At the r²SCAN+rVV10//rev-vdW-DF2 level, MoF5 on Si-terminated tetragonal MoSi2(112) in the presence of preadsorbed iodine (5.6 × 10¹⁴ atoms/cm²) (slab area 1.24 × 10⁻¹⁴ cm² per cell) (remark: the same calculation in rev-vdW-DF2 missed its lab check on clean surfaces; the surface itself rearranges; the layer rearranges into a higher form than its reference, and a lower one may exist; the search may have missed a lower arrangement of the layer; it binds differently on the clean surface) shows a change in adsorption energy from the clean surface (positive if weaker) of 2.00 eV.

According to r²SCAN on r²SCAN+rVV10 geometries, a surface Si atom (bonded to H, O and 2 Si; 1.4 Å below the adsorbate-free surface's top heavy atom; one of 2 alike) beside reacted GeCl4 (split into Cl3Ge (on Si) and Cl (on Si)) on OH/H-terminated Si(100)-(2×1) (one of each per dimer, all OH on the same side of the dimer row) (adsorption density 0.85 nm⁻²) (remark: the surface is metastable, as it has a lower form; includes a rearrangement of the slab; other products may be lower) has a Bader charge of Si (ground state) of 1.60 e and a Bader charge of Si (with the core hole, counting its charge) of 0.49 e.

According to ωB97M-V//r²SCAN+rVV10, the ligand transfer F* + Al(CH3)3 → CH3* + AlF(CH3)2, which hands CH3 to a top La atom (originally bonded to 9 F; already with 2 CH3 in place of as many F) on LaF3(0001) (periodic surface cell, 1.33 nm² in area) (remark: r2SCAN+rVV10 missed its lab check on barriers; a higher saddle may lie on the way; the barrier may be largely the molecule's release from another site) has an activation barrier (from the adsorbed state) of 1.78 eV, a transition-state energy (relative to the separated reactants) of 0.20 eV and a reverse barrier (from the adsorbed products) of 0.48 eV.

At the transition-state theory on r²SCAN+rVV10 level, the reaction O-Zr(NMe2)3* + H2O → O-Zr(NMe2)2(OH)* + HNMe2 (co-reactant's ligand exchange; following O-H* + Zr(NMe2)4 → O-Zr(NMe2)3* + HNMe2; the grafted Zr is bonded to two O and one OH of the surface) on hydroxylated ZrO2(001) of the monoclinic phase, with 7.5 bridging OH groups per nm² (simulation box cross-sectional area: 1.07 nm2) (remark: this method missed its lab check on barriers; a higher saddle may lie on the way; a lower path may exist; the barrier may be largely the molecule's release from another site) shows a log10 of the rate constant of crossing the barrier in s⁻¹ (from the adsorbed state, 400 °C) of 7.9.

At the r²SCAN on HSE06 geometries level, a defect pair of a substitutional nitrogen impurity at the oxygen site and a substitutional germanium impurity at the yttrium site (N_O–Ge_Y) in cubic Y2O3 (charge +3, spin 1/2, on the Y site with 6 O at a mean 2.28 Å, about C1 symmetry, nucleus: Y with 6 O at 2.18 to 2.42 Å, 3.3 Å from the atom with the most spin) shows a net spin on the atom (in its Voronoi cell) of 0.005 electrons.

According to CCSD(T)//ωB97X-D3(BJ), the gas-phase dissociative ionization e⁻ + PtCl2(CO)2 → PtCl(CO)2 + Cl⁺ + 2 e⁻ (remark: not checked against measurements) has a thermochemical threshold energy at 0 K of 16.26 eV.

According to G0W0@ωB97X-D3(BJ)//ωB97X-D3(BJ), gaseous BMe3(NMe3) (name: trimethyl(trimethylamine)boron) has a binding energy of occupied level 1 (counted from the highest, with levels of like energy grouped) of 9.7 eV, a binding energy of occupied level 2 (counted from the highest, with levels of like energy grouped) of 10.8 eV, a binding energy of occupied level 3 (counted from the highest, with levels of like energy grouped) of 12.3 eV, a binding energy of occupied level 4 (counted from the highest, with levels of like energy grouped) of 13.3 eV, a binding energy of occupied level 5 (counted from the highest, with levels of like energy grouped) of 13.8 eV and a binding energy of occupied level 6 (counted from the highest, with levels of like energy grouped) of 14.1 eV.

According to HSE06 ΔSCF on r²SCAN+rVV10 geometries, an F atom (bonded to Hf of the surface) of reacted F2 (split into 2 × F (on Hf)) on hydroxylated (001) face of monoclinic-phase HfO2 bearing 7.6 bridging OH groups per square nanometer (adsorption density 0.95 nm⁻²) (remark: its lab check passed, but had no case like this; other products may be lower) has a core-level F 1s binding energy (from the vacuum level of the adsorbate-free surface, calibrated to one measured line) of 688.50 eV.

At the rev-vdW-DF2//r²SCAN+rVV10 level, the reaction InMe3 → InMe2* + Me* (dissociative adsorption) on bare (001) surface of monoclinic WO3 (slab model with a 1.08 nm² lateral cell) (remark: not checked against measurements; charge probably enters the slab's conduction band, so it's sensitive to the k-mesh and method) shows a reaction energy (from the separated reactants to the product, at the best site found) of -2.04 eV.

At the r2SCAN level, substitutional Sb at a Si site of the coincidence interface joining Si-terminated NiSi2(111) to O-terminated alpha-quartz SiO2(0001) (energetically preferred site, 0.88 nm² of interface per solute atom, 7:4 surface cells matched at 19.1°, mismatch strain of 2.4% and 2.4% taken up by SiO2) (remark: an idealized interface, with no sites tried inside the SiO2; the partner has distorted) shows a shortest Sb-Ni distance from the solute of 2.55 Å, a shortest Sb-Si distance from the solute of 2.94 Å, a shortest Sb-O distance from the solute of 3.28 Å, a Bader charge of the Sb solute of 0.29 e and a Voronoi volume of the Sb solute of 24.5 Å³.

According to rev-vdW-DF2, Al(CH3)2Cl adsorbed on the Br-precovered (7.7 nm⁻²), Al/Sc-terminated Al3Sc(111) surface (slab area 1.16 × 10⁻¹⁴ cm² per cell) (remark: this method missed its lab check on clean surfaces) has an adsorption energy (negative if bound) of -0.49 eV.

At the DD-RSH-CAM level, titanium in an interstitial position (Ti_i) in Si2CN4 (Aea2) (remark: a lower state may be missing; this method missed its lab check on levels) shows a zero phonon line (electron capture at charge +2) of 3.83 eV, a relaxation energy (electron capture at charge +2) of 1.92 eV, a mean phonon energy (electron capture at charge +2) of 55 meV, a lower bound on the Huang Rhys factor (electron capture at charge +2) of 34.8, a classical barrier to nonradiative capture (electron capture at charge +2) of 0.47 eV and an emission peak if radiative (electron capture at charge +2) of 1.91 eV.

According to PBEsol, polar orthorhombic (Pca21) Hf0.25Zr0.75O2 with Mg on 6.25% of the cation sites and compensating vacancies on 3.12% of the O sites (stress-free, one quasi-random Zr23Hf7Mg2O62 cell) has a mean static permittivity (at fixed strain) of 25.6, a static permittivity along the long axis a (at fixed strain) of 21.5, a static permittivity along b (at fixed strain) of 26.6 and a static permittivity along the polar axis c (at fixed strain) of 28.6.

According to r²SCAN+rVV10 on r²SCAN geometries, (111) cleavage with Mg replacing Ir atoms at the fracture plane in Ir (Fm-3m) (Γ_Mg = 3.91 nm⁻² (1 per 4 primitive 2D cells), cell charge q = 0, cleaved between atomic planes spaced by 2.22 Å) (remark: not checked against measurements) has a change in the rigid work of separation per Mg atom (from the pure crystal's) of -0.13 eV, a peak traction (in rigid separation, estimated at r2SCAN's peak opening) of 42.8 GPa and a relative change in the peak traction (from the pure crystal's, estimated at r2SCAN's peak opening) of -5.1 %.

According to r²SCAN+rVV10, the etch step (*N)2(*NH)SiH + HF(g) + HF(g) → (*N)(*NH)SiHF + *NH + HF(g) (HF breaking the Si-N back bond (to *N), with a second HF as the proton's relay) on (0001) β-Si3N4 bearing 6.0 Si-H bonds and 6.0 NH groups per nm² (simulation box with 1.50 nm² in-plane area) has a highest occupied level of the slab (before the step, relative to vacuum) of -5.15 eV, a lowest unoccupied level of the slab (before the step, relative to vacuum) of -0.63 eV, a highest occupied level of the slab (after the step, with any gaseous product gone, relative to vacuum) of -5.21 eV and a lowest unoccupied level of the slab (after the step, with any gaseous product gone, relative to vacuum) of -0.65 eV.

At the LAK on r²SCAN geometries level, heavily doped AlAs (F-43m) with 3.12% substitution of As by S ([S] = 6.8×10²⁰ cm⁻³) (periodic charge-neutral doping, pristine r2SCAN lattice constants, SOC not included) (remark: not checked against measurements) shows a Fermi level above the conduction band edge (undoped host with as many electrons in jellium) of 0.300 eV.

According to r²SCAN with semicore states, an O atom (bonded to 3 In and 1 Zn at 2.04 to 2.19 Å) in In-Zn-O in the amorphous phase (In:Zn at. ratio 5:1) (quenched, defect-free, sample ID 4) (remark: such values missed their lab check; a learned potential made the glass) has a quadrupole coupling C_Q of ¹⁷O of 2.16 MHz.

At the r²SCAN on r²SCAN+rVV10 geometries level, the reaction Zn-O + HCl → Zn-Cl + H-O of one molecule with one Zn-O bond in a-InGaZnO4 (one site picked for a low TS, d(Zn–O) = 1.92 Å, CN(attacked Zn) = 4 O, CN(leaving O) = 2 Ga + 1 Zn, angles to the bond at O = 122°, 123°) (remark: the same calculation in r2SCAN+rVV10 missed its lab check on reaction energies; a learned potential made the glass; other bonds change too; the search is unsure in glasses with a metal; the molecule falls apart with no barrier; the attacked bond doesn't fully break; the energy may include a settling of the glass) shows a reaction energy (from the free gas and the empty glass, negative if favourable) of -0.12 eV.

At the r²SCAN+rVV10 level, the band of the antisymmetric N-C stretch of CH3 bonded to N (3 modes per cell) at the reacting site after the step Ge-O-H* + Hf(NMe2)4 → Ge-O-Hf(NMe2)3* + HNMe2 (earlier: GeCl4 binds at O-H and loses Cl as HCl, then H2O replaces the grafted group's Cl with OH, releasing HCl (three times)) on α-cristobalite SiO2(101) with 4.9 single silanols per nm² (1.6 nm² cell) (remark: such values missed their lab check in r2SCAN+rVV10; the product may have lower forms) shows a harmonic wavenumber of the band's lowest mode of 1141 cm-1 and a harmonic wavenumber of the band's highest mode of 1171 cm-1.

According to transition-state theory on PBEsol, Ir adatom at a close-packed Nb(110) step (remark: the same calculation in r2SCAN+rVV10 missed its lab check on barriers; the adatom is metastable, as it's lower once it enters or rearranges the surface) has a rate per path of descending the step by a hop (25 °C) of 7.2e-15 s⁻¹, a rate per path of descending the step by a hop (100 °C) of 1.3e-09 s⁻¹, a rate per path of descending the step by a hop (250 °C) of 0.0013 s⁻¹ and a rate per path of descending the step by a hop (400 °C) of 2.8 s⁻¹.

At the r²SCAN-D4/SMD//B3LYP-D4 level, H3PO4-aided aqueous hydrolysis of Si-O in Si(CH2OH)(OH)2-OSiH3, a cluster model of a low-κ film or a silane monolayer (3 added explicit waters, c(etchant) = 1 mol/L, associative path instead of the lowest path located) (remark: this method missed its lab check; a structure keeps a stray imaginary mode) shows a Gibbs energy barrier at 25 °C (largest rise from the reactants or any minimum reached first) of 74.6 kJ/mol.

At the B3LYP-D4/C-PCM level, the third transition state in the aqueous cleavage of the Si-N bond of SiCl(OH)2-NHSiH3 (a cluster model of nitride with leftover Cl) by OH⁻ with N(CH3)4⁺ (3 further explicit waters, etchant at 1 mol/L, its parts already together, associative path; at this point: Si-N breaks) shows a Si-N distance (bond to the leaving group) of 2.352 Å and a magnitude of the imaginary frequency of 177 cm-1.

According to PBEsol on HSE06 geometries, a substitutional platinum impurity at the magnesium site (Pt_Mg) in rock-salt MgO (charge +1, spin 1/2, about D4h symmetry, nucleus: Pt with 6 O at 2.06 to 2.26 Å, part of the defect and with the most spin) has a net spin on the atom (in its Voronoi cell) of 0.559 electrons.

At the HSE06 on r²SCAN geometries level, an O atom (neighbours Ga at 1.76 Å (which has 4 O), Ga at 1.77 Å (4 O); 3.58 Å from the defect) at an O vacancy (charge +2; the missing O was bonded to 3 Ga and 1 Zn; nearest metals Ga at 2.4 Å, Ga at 2.4 Å, Ga at 2.5 Å, Zn at 2.7 Å and Zn at 3.0 Å) in Ga-Zn-O in the amorphous phase (Ga:Zn at. ratio 2:1) (remark: such values missed their lab check; a learned potential made the glass; includes a lasting rearrangement of the glass) shows a quadrupole coupling C_Q of ¹⁷O of 4.98 MHz and a field-gradient asymmetry η of 0.88.

At the HSE06 level, C on Si's site near the interface of SiO2 on 4H-SiC(1-100) (0.3 Å into the 4H-SiC from interface 2, at a site bonded to 3 C + 1 O) (remark: one site in one model; one charge is only metastable; this method missed its lab check) shows a transition level above valence band of amorphous SiO2 (0/-2) of 6.04 eV, a transition level below conduction band of amorphous SiO2 (0/-2) of 1.43 eV, a transition level above valence band of 4H-SiC (-1/-2) of 3.49 eV, a transition level below conduction band of 4H-SiC (-1/-2) of -0.35 eV, a transition level above valence band of amorphous SiO2 (-1/-2) of 5.99 eV and a transition level below conduction band of amorphous SiO2 (-1/-2) of 1.49 eV.

According to r²SCAN+rVV10, the ligand transfer F* + B(OCH3)3 → OCH3* + BF(OCH3)2, which hands OCH3 to a top Ga atom (originally bonded to 3 F and 2 O) on fluorinated β-Ga2O3(010), with 11.6 F per nm² (1.37 nm² cell) (remark: the surface is metastable, as it has a lower form) has a length of the new O-Ga bond in the product of 1.87 Å.

At the r²SCAN with HSE06 band edges + a polaron self-interaction correction level, Ta on Ti's site in rhombohedral BaTiO3 (R3m) (remark: this method missed its lab check on levels) shows a zero phonon line (hole capture at charge 0) of 3.53 eV, a relaxation energy (hole capture at charge 0) of 0.59 eV, a mean phonon energy (hole capture at charge 0) of 76 meV, a lower bound on the Huang Rhys factor (hole capture at charge 0) of 7.8, a classical barrier to nonradiative capture (hole capture at charge 0) of 3.64 eV and an emission width at 300 K (hole capture at charge 0) of 0.53 eV.

At the r²SCAN+rVV10 level, a wurtzite Al0.67Sc0.33N(0001) thin-film capacitor with its top and bottom W(110) electrodes shorted together (8 cation planes thick, ordered alloy with zigzag chains of the rarer cation, bcc W strained to fit the film, abrupt single-domain model, with 2/3 N added for each outermost cation at its top interface, polarized toward the top interface, at the interface that the polarization points toward) (remark: not checked against measurements) shows an areal density of contacts from the film's Al to the electrode's W of 6.0 per nm², a shortest length of contacts from the film's Al to the electrode's W of 3.16 Å and a mean length of contacts from the film's Al to the electrode's W of 3.23 Å.

According to RPBE on r²SCAN geometries, substitutional Ga on the Mo site in amorphous MoN (site average) (remark: not checked against measurements; a learned potential made the glass; other atoms move most in some hops; only 2 sites gave a value; sites were chosen for an easy hop of the host's atom) has a barrier to hop into a neighbouring Mo vacancy of 0.58 eV.

According to PBE0-D3(BJ) on r²SCAN+rVV10 geometries, the reaction Si-H + H2 → Si-H + H2 of one molecule with one Si-H bond in hydrogenated amorphous silicon carbonitride (SiCN:H) with 21% H (modelled as Si46N32C26H28) (lowest found in a search over such bonds) (remark: the same calculation in r2SCAN+rVV10 missed its lab check on reaction energies; the glass is a bond-switching model; this glass's gap and easiest reactions may be those of defects; an exchange, so it measures only a rearrangement of the glass) has a reaction energy (from the free gas and the empty glass, with the by-product removed to the gas, negative if favourable) of 0.00 eV.

At the r²SCAN+rVV10 level, a single Ni atom adsorbed on a free-standing 2H-WS2 monolayer at +2% biaxial strain (remark: not checked against measurements) shows a formation energy when neutral (from fcc Ni) of 1.78 eV.

At the r2SCAN level, a Ga atom (bonded to 5 O; 3.51 Å from the defect) at an O vacancy (charge 0; the missing O was bonded to 4 Ga; nearest metals Ga at 1.5 Å, Ga at 2.0 Å, Ga at 2.3 Å, Ga at 2.4 Å and Ga at 3.3 Å) in In-Ga-O in the amorphous phase (In:Ga at. ratio 1:5) (remark: not checked against measurements; a learned potential made the glass; with the core hole its sign may differ) shows an initial-state Ga 1s binding-energy shift (relative to its element's mean in the defect-free film) of -0.39 eV and an initial-state Ga 1s binding-energy shift (relative to the same atom without the defect) of -0.15 eV.